DFT results

vitreous Zr$_2$Al$_2$O$_7$, reaction Al-O + H2 → Al-H + H-O of one molecule with one Al-O bond, at one 1.81 Å bond picked for a low product, with the attacked Al bonded to 5 O, and the leaving O to 2 Al and 1 Zr at angles of 104° and 136° to the bond, with the molecule beside it, before it reacts | r²SCAN+rVV10 (remark: a learned potential made the glass) | atoms-in-molecules (AIM) charge on the Al undergoing attack 2.50 e | Bader charge on the leaving O atom -1.55 e | Bader charge on the attacking H atom of the molecule 0.08 e | partial charge (Bader) on the transferred H -0.15 e